{"compound": "monoclinic ZrO2", "space_group": "P2_1/c", "system": "C_O-La_Zr, charge 0, spin 1/2, on the O site with 4 Zr at a mean 2.21 Å, about C1 symmetry, nucleus: C with 1 O at 1.39 Å, 3 Zr at 2.15 to 2.54 Å and 1 La at 2.57 Å, part of the defect and with the most spin", "method": "DD-PBE0 on HSE06 geometries", "isotropic ¹³C hyperfine coupling constant [MHz]": 33.7, "b(¹³C) (where A∥ = a + 2b) [MHz]": 53.1, "local spin population from Voronoi analysis [electrons]": 0.578}
{"compound": "SiO2/Si(110)", "system": "Si atom (bonded to 3 O at 1.62 to 1.65 Å and 1 Si at 2.43 Å; 1.4 Å from the defect's centre; 4.4 Å into the amorphous SiO2 from the interface) at an O vacancy (charge 0; 3.4 Å into the amorphous SiO2 from the interface) in a stack", "method": "HSE06 ΔSCF", "remark": "atoms' shifts narrowly missed their lab check; one small model of the interface; the frozen core made Si's shifts 12% too large in test molecules", "Si 2p BE shift vs. the same atom without the defect [eV]": -0.64}
{"compound": "amorphous In-Ga-O with In:Ga = 1:5", "system": "Ga atom (with a share of the trapped electrons; neighbours O at 1.94, 1.95, 1.99 and 2.14 Å; nearest metal Ga at 2.44 Å; 1.71 Å from the defect) at an O vacancy with one H 3.0 Å away (charge -1; as H on metal; the missing O was bonded to 3 Ga; the metals nearest to the vacant site are Ga at 1.4 Å, Ga at 1.7 Å, Ga at 2.2 Å, Ga at 3.5 Å and Ga at 3.5 Å)", "method": "HSE06 ΔSCF on r²SCAN geometries", "remark": "not checked against measurements; a learned potential made the glass; metals trap two of the electrons, and in HSE06 such forms are almost never as stable as charge +1; includes a lasting rearrangement of the glass; without the cell's charged background, about 0.2 eV higher per unit of positive charge", "ΔEB(Ga 2p) with respect to the pristine-film Ga average [eV]": -0.59}
{"compound": "one Bi adatom at the A step of Pt(111), the step with a square microfacet", "method": "DFT-PBEsol", "nearest-neighbor Pt distance at the step foot [Å]": 2.77, "AIM atomic charge at the step's foot [e]": 0.80, "absolute value of the Hirshfeld magnetic moment at the step's foot [Bohr magnetons]": 0.00}
{"compound": "the reaction SiH3CH3* → SiH2CH3* + H* on Ni-terminated δ-Ni2Si(100) (axes b < a < c) precovered with 7.6 CH3 per nm²", "system": "1.05 nm² cell", "method": "rev-vdW-DF2", "remark": "not checked against measurements; the surface itself rearranges; the layer rearranges into a higher form than its reference, and a lower one may exist; the search may have missed a lower arrangement of the layer", "surface reaction energy ΔE, each adsorbate in its own cell [eV]": 0.19}
{"compound": "β-Si3N4", "system": "Pd_Si center, charge 0, spin 1, about C1 symmetry, nucleus: Si with 4 N at 1.69 to 1.74 Å, 3.1 Å from the atom with the most spin", "method": "PBEsol on HSE06 geometries", "remark": "the ground state is unsure", "local spin population from Voronoi analysis [electrons]": 0.009}
{"compound": "Mg replacing Ga near the interface of an amorphous Al2O3 layer on amorphous InGa3Zn2O8", "system": "0.3 Å into the amorphous InGa3Zn2O8 from interface 1, at a site bonded to 4 O", "method": "DFT-HSE06", "remark": "one site in one model; shallow levels aren't counted", "preferred charge state for a Fermi level at the valence band top of amorphous InGa3Zn2O8 [e]": 0.00, "stable defect charge for the Fermi level at the bottom of the conduction band of amorphous InGa3Zn2O8 [e]": -1}
{"compound": "decomposition of surface-bound Ir(CH2CHCH2)(CO)3 to surface-bound Ir(CH2CCH2)(CO)3 and H on Ir(211) with 2.2 coadsorbed CH2CHCH2 per nm²", "system": "1.82 nm² cell", "method": "harmonic transition-state theory on rev-vdW-DF2", "remark": "this method missed its lab check on clean surfaces' barriers; it may split as it lands; may be too fast, as any rise to the separated fragments isn't counted", "log10 of the forward rate constant in s⁻¹ at 200 °C": 10.0, "log10 of the forward rate constant in s⁻¹ at 300 °C": 10.4, "log10 of the forward rate constant in s⁻¹ at 400 °C": 10.6}
{"compound": "interstitial O atom close to the interface of a-Al2O3 with bixbyite-type In2O3(001)", "system": "0.0 Å into the amorphous Al2O3 from interface 2, bonded to 2 Al + 1 O at charge +2, bonded to 4 In at charge -2", "method": "HISS", "remark": "one site in one model; not converged with the cell's size; the same calculation in HSE06 missed its lab check", "+2/0 thermodynamic transition level with respect to the VBM of bixbyite In2O3 [eV]": 1.77}
{"compound": "amorphous Ga-Zn-O with Ga:Zn = 2:1", "system": "O atom (bonded to 2 Ga and 1 Zn at 1.88 to 1.90 Å), defect-free, quenched sample 5", "method": "HSE06 on r²SCAN geometries", "remark": "such values missed their lab check; a learned potential made the glass", "¹⁷O quadrupolar coupling constant C_Q [MHz]": 5.36}
{"compound": "La2Hf2O7 (amorphous)", "system": "reaction Hf-O + NH3 → Hf-NH2 + H-O of one molecule with one Hf-O bond, at one 2.03 Å bond picked for a low transition state, with the attacked Hf bonded to 6 O, and the leaving O to 1 Hf and 3 La at angles of 87°, 95° and 96° to the bond", "method": "rev-vdW-DF2 on r²SCAN+rVV10 geometries", "remark": "barely checked against measurements; a learned potential made the glass; other bonds change too; probably about 0.2 eV too low, to judge by coupled cluster on molecules; the search is unsure in glasses with a metal; the attacked bond doesn't fully break; a higher saddle may lie on the way", "TS energy (relative to the isolated molecule and bare glass) [eV]": 0.87}
{"compound": "clean Si(001)-2x1 surface whose first and second atomic layers are Ge", "system": "reaction SiH3CH3(g) → SiH2CH3* + H* (dissociative adsorption) at the two atoms of one dimer (bare Ge and bare Ge), 2.36 nm² cell", "method": "RPBE//r²SCAN+rVV10", "remark": "not checked against measurements", "pre-reaction adsorption energy, negative when bound [eV]": 0.09, "ΔE_rxn from the separated reactants to the product [eV]": -0.72}